First-principles data

We ran PBEsol on Al2Ni3In (R-3m) and found that its ρλ perpendicular to the c-axis is 26.57 10⁻¹⁶ Ω m², its out-of-plane (c-axis) ρλ product is 7.900 10⁻¹⁶ Ω m², its Poisson's ratio from the Hill-averaged bulk and shear moduli is 0.319, its speed of sound (longitudinal, polycrystalline) is 5.627 km/s, its transverse elastic wave velocity in the polycrystal is 2.902 km/s and its Debye temperature from elastic constants is 402.8 K.